DFT results

Compound & Symmetry & Case & Method & Remark & Energy of the lowest-lying plasmon mode for the most conducting or the mean polarization [eV] \\
\hline
V2Mn3Al & #164 & - & r2SCAN, for the best-conducting or the mean polarisation & above a zero of ε1 at 1.14 eV that is too damped to count & 16.08 \\
Zr2FeGe2 & #12 & - & r2SCAN, for the best-conducting or the mean polarisation & above a zero of ε1 at 0.70 eV that is too damped to count & 17.86 \\
Zr3Fe4Si4 & Immm & - & r2SCAN, for the best-conducting or the mean polarisation & above a zero of ε1 at 0.33 eV that is too damped to count & 18.92 \\
rutile RuO2 & - & - & r2SCAN, for the best-conducting or the mean polarisation & - & 2.29 \\
Y4ZrRh5 & #123 & - & r2SCAN, for the best-conducting or the mean polarisation & above a zero of ε1 at 2.23 eV that is too damped to count & 11.26 \\
lacunar spinel GaNb4S8 & - & - & r2SCAN, for the best-conducting or the mean polarisation & above a zero of ε1 at 0.52 eV that is too damped to count & 21.03 \\
MgNiIn4 & Cmcm & - & r2SCAN+rVV10, for the best-conducting or the mean polarisation & - & 12.05 \\
NdScGe & #139 & - & r2SCAN, for the best-conducting or the mean polarisation & above a zero of ε1 at 0.52 eV that is too damped to count & 14.07 \\
Ti5InAl4 & #123 & - & r2SCAN, for the best-conducting or the mean polarisation & above a zero of ε1 at 1.57 eV that is too damped to count & 16.22 \\
TiTaMo & #12 & - & r2SCAN+rVV10, for the best-conducting or the mean polarisation & above a zero of ε1 at 2.36 eV that is too damped to count & 10.38 \\
1T-MoS2 & - & - & r2SCAN, for the best-conducting or the mean polarisation & above a zero of ε1 at 0.75 eV that is too damped to count & 7.92 \\
Ca3Ru2O7 & Cmc21 & - & r2SCAN, for the best-conducting or the mean polarisation & - & 1.23 \\
W2Si & #140 & - & r2SCAN, for the best-conducting or the mean polarisation & above a zero of ε1 at 1.88 eV that is too damped to count & 23.31 \\
HfSiS & #129 & - & r2SCAN, for the best-conducting or the mean polarisation & above a zero of ε1 at 1.19 eV that is too damped to count & 20.39 \\
Ti2Mo4Si5 & #72 & - & r2SCAN, for the best-conducting or the mean polarisation & above a zero of ε1 at 1.10 eV that is too damped to count & 20.91 \\
Zr2PtSi2 & #12 & - & r2SCAN, for the best-conducting or the mean polarisation & above a zero of ε1 at 1.07 eV that is too damped to count & 18.67 \\
TaRhP & #62 & - & r2SCAN, for the best-conducting or the mean polarisation & above a zero of ε1 at 0.81 eV that is too damped to count & 23.10 \\
Y9Mg4Co & #194 & - & r2SCAN, for the best-conducting or the mean polarisation & above a zero of ε1 at 0.14 eV that is too damped to count & 11.80 \\
Sc2ZrN3 & #71 & - & r2SCAN+rVV10, for the best-conducting or the mean polarisation & - & 2.05 \\
Hf2Ni2P3 & #12 & - & r2SCAN, for the best-conducting or the mean polarisation & above a zero of ε1 at 0.63 eV that is too damped to count & 20.53 \\
Fe3Co7 & C2/m & - & r2SCAN, for the best-conducting or the mean polarisation & above a zero of ε1 at 2.46 eV that is too damped to count & 15.64 \\
Ca2MgZn & #63 & - & r2SCAN, for the best-conducting or the mean polarisation & above a zero of ε1 at 4.33 eV that is too damped to count & 10.50 \\
YSi2 & Cmmm & - & r2SCAN, for the best-conducting or the mean polarisation & above a zero of ε1 at 1.08 eV that is too damped to count & 16.25 \\
Sn4Se4Br & #87 & - & r2SCAN+rVV10, for the best-conducting or the mean polarisation & - & 1.20 \\
Ta2Mn & I4/mmm & - & r2SCAN, for the best-conducting or the mean polarisation & above a zero of ε1 at 0.99 eV that is too damped to count & 22.25 \\
CrTiVTe4 & #8 & wavelength: 633, thickness: 10 & r2SCAN, for the best-conducting or the mean polarisation & above a zero of ε1 at 5.90 eV that is too damped to count & 17.64 \\
Y3Cu2Ga3 & #63 & - & r2SCAN, for the best-conducting or the mean polarisation & above a zero of ε1 at 2.17 eV that is too damped to count & 13.71 \\
ScIrSi & #62 & - & r2SCAN+rVV10, for the best-conducting or the mean polarisation & above a zero of ε1 at 0.37 eV that is too damped to count & 19.87 \\
Ta3WTe2S6 & #44 & - & r2SCAN, for the best-conducting or the mean polarisation & above a zero of ε1 at 0.97 eV that is too damped to count & 21.14 \\
Ca2MgPd2 & #71 & wavelength: 633, thickness: 10 & PBEsol, for the best-conducting or the mean polarisation & above a zero of ε1 at 2.27 eV that is too damped to count & 8.35 \\
ThRh2In2 & #36 & - & r2SCAN, for the best-conducting or the mean polarisation & above a zero of ε1 at 0.32 eV that is too damped to count & 13.54 \\
Nb3Mo3Al2 & #155 & - & r2SCAN, for the best-conducting or the mean polarisation & above a zero of ε1 at 1.58 eV that is too damped to count & 20.28 \\